Simulation summary

Compound & Space group & System & Method & Remark & Result \\
\hline
an adlayer of atomic N on Ir(100) & - & 1.19 nm² cell & optB88-vdW//rev-vdW-DF2 & lies above a mixture of thinner and denser layers in rev-vdW-DF2 & average formation energy per adsorbate with respect to N2 gas, 3.4 adsorbates/nm² -0.11 eV \\
AgCl(100) surface & - & top Ag atom (originally bonded to 4 Cl) carrying 1 I (the surface has 1 Cl fewer), 1.81 nm² cell & r²SCAN+rVV10 & the whole slab distorted, so it may not be the real surface & QTAIM charge of the Ag atom 0.57 e; Δz of the Ag atom (positive outward) -0.02 Å; smallest bond length linking the silver atom to the surface 2.60 Å; number of remaining Ag–surface bonds 4 \\
orthorhombic rhodium monosilicide (RhSi) & Pnma & substitutional Pt impurity at the Si site, rich limits set by the pure elements or spontaneous vacancies, ignoring other compounds & PBEsol on r²SCAN geometries & not checked against measurements & dissolution energy of Pt from bulk Pt (Rh-rich) 1.40 eV; dissolution energy of Pt from bulk Pt (Si-rich) 3.17 eV \\
substitutionally Mo-doped MgZnO2 (Pmc21, 6.25% of Mg sites, 1.3×10²¹ cm⁻³) & - & ordered alloy, periodic array of neutral dopants, at the undoped r2SCAN lattice, site symmetry 1, no spin-orbit coupling & HSE06 on r²SCAN geometries & not checked against measurements; another form is close in energy, and other methods may prefer it; unreliable, as the coarse k-mesh may polarize the carriers falsely & magnetic moment per dopant atom 3.02 μB; spin magnetic moment at the Mo site 2.41 μB; spin moment on the atoms adjacent to Mo 0.19 μB \\
GaAlAs2 (P-4m2) with C on 6.25% of the Ga sites (6.8×10²⁰ cm⁻³) & - & ordered alloy, periodic array of neutral dopants, at the undoped r2SCAN lattice, no spin-orbit coupling & LAK on r²SCAN geometries & not checked against measurements & calculated average minority-spin in-gap impurity band energy relative to the VBM 1.49 eV; calculated low-energy edge of the spin-minority impurity band (IB) in the forbidden gap, measured from the VB top 0.98 eV; calculated energy from the top of the valence band to the top of the minority-spin impurity band within the bandgap 1.64 eV; occupancy of the minority-spin in-gap impurity band 11 %; fraction of the minority-spin in-gap impurity band localized on C 20 %; weight on the first coordination shell of C of the minority-spin impurity band (IB) within the bandgap 34 % \\
reaction MoO2(acac)2* + O* → MoO2(CH3C(O)CHC(CH2)O)(acac)* + OH* on Mo(111) & - & acac: acetylacetonate & optB88-vdW//rev-vdW-DF2 & this method puts whole depositions too far uphill & ΔEr (each adsorbed species calculated separately) -0.48 eV \\
zinc-blende gallium monoarsenide & F-43m & Ga–N defect pair (Ga_As–N_As), charge 0, spin 1, about Cs symmetry, nucleus: Ga with 3 As at 2.46 to 2.47 Å and 1 Ga at 2.48 Å, 2.48 Å from the atom with the most spin & PBEsol on HSE06 geometries & the ground state is unsure & net unpaired spin inside the atomic Voronoi polyhedron 0.073 electrons \\
Mo3Al & Pm-3n & Li migration by the vacancy mechanism, on Mo's site, paired with a vacancy of Mo & RPBE on r²SCAN geometries & not checked against measurements & vacancy–solute binding energy, positive for attraction 0.71 eV \\
interstitial H near the interface of Hf0.5Zr0.5O2/SiO2 on Si(001) & - & 1.7 Å into the amorphous SiO2 from interface 2, the first interface of SiO2 with Hf0.5Zr0.5O2, bonded to 1 O at charge +1, bonded to 2 Hf at charge -1 & HISS & one site in one model; one charge is only metastable; the same calculation in HSE06 missed its lab check & trap energy ET − EV for the +1/0 transition, referenced to the Si valence band 2.99 eV \\
gaseous NbCl5(thf) & - & name: pentachloro(tetrahydrofuran)niobium & ωB97M-V without VV10//ωB97X-D3(BJ) & - & net dipole moment 5.71 D \\
pristine (010) facet of Pnma NiSi (smallest lattice constant b) & - & surface Si atom (bonded to 6 Ni and Si, and to Ti of the adsorbate; 1.4 Å below the adsorbate-free surface's top heavy atom) beside reacted TiI4 (split into I2Ti (on Ni and Si), I (on Si) and I (on Ni)), coverage 0.89 per nm² & r²SCAN ΔSCF on r²SCAN+rVV10 geometries & its lab check passed, but had no case like this; the thin slab distorts; the surface is metastable, as it has a lower form; other products may be lower & EB(Si 2p3/2) (EF = 0, calibrated to one experimental line) 99.48 eV; Si 2p3/2 core-level shift with respect to the substrate line -0.09 eV; ΔBE_initial(Si 2p3/2) vs. substrate peak -0.11 eV; final-state contribution to the Si 2p3/2 core-level shift relative to the substrate peak 0.02 eV \\
cubic zirconium(IV) carbide (ZrC) & Fm-3m & vacancy-mediated migration of Au, on C's site, paired with a vacancy of C & PBEsol on r²SCAN geometries & the same calculation in r2SCAN missed its lab check & extrinsic diffusion activation energy (fixed vacancy concentration) 3.22 eV \\
Hf0.5Zr0.5O2:Ga (Pca2₁, 12.5% cation-site substitution, 3.12% of O sites vacant for charge balance) & - & (001) film at 0% biaxial strain, one quasi-random Hf14Zr14Ga4O62 cell, uniform polarization reversal with oxygen crossing the cation planes, through Pbcm & r²SCAN+rVV10 & includes an atom's hop to another site & mean anion displacement relative to the cations 0.813 Å; effective charge per anion over the polarization reversal path -2.01 e \\
SiCl(CH3)3 + GeH2 → CH3GeH2SiCl(CH3)CH3 (insertion, gas phase) & - & - & ωB97M-V//ωB97X-D3(BJ) & - & reaction enthalpy ΔHr (298 K) -137.7 kJ/mol; Gibbs free energy of the products relative to the reactants at 100 °C and 1 bar -85.2 kJ/mol; Gibbs free energy of the products relative to the reactants at 200 °C and 1 bar -70.3 kJ/mol; Gibbs free energy of the products relative to the reactants at 300 °C and 1 bar -55.5 kJ/mol; Gibbs free energy of the products relative to the reactants at 400 °C and 1 bar -40.7 kJ/mol \\
bare p(2×2)-reconstructed Si(100) with tilted dimers & - & reaction H2O → OH* + H* (dissociative adsorption), 1.18 nm² cell & transition-state theory on RPBE//r²SCAN+rVV10 & r2SCAN+rVV10 missed its lab check on barriers; the path was followed in a higher electronic state & log10 k for the surface reaction of the adsorbed reactant (k in s⁻¹, 100 °C) 9.8; log10 k for the surface reaction of the adsorbed reactant (k in s⁻¹, 200 °C) 10.3; log10 k for the surface reaction of the adsorbed reactant (k in s⁻¹, 300 °C) 10.6; log10 k for the surface reaction of the adsorbed reactant (k in s⁻¹, 400 °C) 10.9 \\
amorphous-phase In2O3 & - & In atom (bonded to 5 O; 3.28 Å from the defect) at interstitial H (charge -1; as H on metal; nearest metals In at 1.8 Å, In at 2.0 Å, In at 3.1 Å, In at 3.2 Å and In at 3.2 Å) & LAK on r²SCAN geometries & such values missed their lab check, which had only other elements; a learned potential made the glass; usually not the lowest form at this charge & QCC C_Q for In-115 176 MHz \\
clean (001) surface of AlAs in the c(4×4)β structure & - & reaction Ga(C2H5)3(g) → Ga(C2H5)2* + C2H5* (dissociative adsorption) at the two atoms of one dimer (bare As and bare As), the dimer is the middle one of its block, 1.28 nm² cell & r²SCAN+rVV10 & - & zero-point vibrational contribution to the activation energy out of the adsorbed precursor state -0.02 eV; zero-point energy correction to the transition-state energy relative to the separated reactants -0.02 eV; ZPE shift of the initial-state adsorption energy (before reaction) 0.00 eV \\
2H-phase MoTe2 (P63/mmc) with 2.08% S-for-Te substitution (dopant concentration 5.4×10²⁰ cm⁻³) & - & bulk layered crystal, periodic array of neutral dopants, at the undoped r2SCAN+rVV10 lattice, no spin-orbit coupling & HSE06 on r²SCAN+rVV10 geometries & this method missed its lab check & calculated doped-minus-undoped band gap difference using the host-like band edges -0.004 eV \\
zircon-type ZrSiO4 & - & substitutional Al impurity at the Si site, charge 0, spin 1/2, about Cs symmetry, nucleus: O with 1 Al at 1.82 Å and 2 Zr at 2.22 to 2.36 Å, with the most spin & r²SCAN on HSE06 geometries & a lower, rearranged state exists & quadrupolar coupling constant χ of oxygen-17 -11.5 MHz; net unpaired spin inside the atomic Voronoi polyhedron 0.692 electrons \\
PtAl & P213 & free-standing 0.73 nm thick (100) film, 6 atomic layers, both faces Al/Pt-terminated and cut 0.92 Å above the next Al/Pt layer, with 4.2 Cl atoms/nm² adsorbed in an ordered layer on the top face, 300 K, current along the less conductive in-plane <100> axis & PBEsol + non-self-consistent spin-orbit coupling on rescaled r²SCAN geometries & not checked against measurements & ballistic conductance per unit width G/W 3.15 G₀/nm; area-normalized ballistic conductance 0.334 ×10¹⁵ S/m²; per-area ballistic conductance ratio (G/A)/(G/A)_bulk 1.69; CRTA conductivity divided by the bulk value at identical τ 1.68; fraction of the adsorbate-free film's ballistic conductance along the same lattice direction 0.747 \\
amorphous In-Ga-Zn oxide (In:Ga:Zn = 3:2:1) & - & Ga atom (bonded to 4 O; 3.55 Å from the defect) at an O vacancy (charge 0; the missing O was bonded to 1 In, 2 Ga and 1 Zn; nearest metals In at 1.6 Å, Ga at 1.6 Å, Ga at 2.7 Å, Zn at 3.1 Å and Ga at 3.2 Å) & LAK on r²SCAN geometries & such values missed their lab check; a learned potential made the glass; the structure isn't a minimum in HSE06 & ⁷¹Ga quadrupolar coupling constant C_Q 8.3 MHz \\
3C-SiC:S (F-43m, [S] = 3.0×10²¹ cm⁻³, 6.25% of Si sites) & - & periodic array of neutral dopants, at the undoped r2SCAN lattice, site symmetry 3m, no spin-orbit coupling & LAK on r²SCAN geometries & not checked against measurements; another form is close in energy, and other methods may prefer it & dopant-induced energy shift of the lowest-lying state split from the valence-band edge -0.137 eV; spectral weight (SW) of the lowest of the levels split from the top of the valence band 62 %; shift of the second-lowest VBM sublevel (doped − undoped) 0.107 eV; spectral weight of the second-lowest VBM-derived level 21 %; third-lowest valence band edge sublevel shift on doping 0.967 eV; spectral weight of the third-lowest level of the split top of the valence band 7 % \\
gaseous Ti(NCO)(NMe2)3 & - & name: tris(dimethylamido)(isocyanato)titanium & binary-encounter-Bethe (BEB) theory on Hartree-Fock orbitals with an ωB97M-V threshold & not checked against measurements & total cross section for ionization by electron impact at 10 eV 0.941 Å²; total cross section for ionization by electron impact at 12 eV 2.06 Å²; total cross section for ionization by electron impact at 15 eV 4.31 Å²; total cross section for ionization by electron impact at 20 eV 10.2 Å²; total cross section for ionization by electron impact at 30 eV 19.8 Å²; total cross section for ionization by electron impact at 50 eV 28.3 Å² \\
MoP & P-6m2 & Be migration by the vacancy mechanism, on P's site, paired with a vacancy of P & RPBE on r²SCAN geometries & not checked against measurements; activation energies built on it missed their lab check & migration barrier within the (001) plane 1.93 eV; Em (3D), upper bound 4.39 eV; maximum saddle-point energy of the dopant-moving jumps, with the lowest dopant–vacancy pair as zero 0.92 eV \\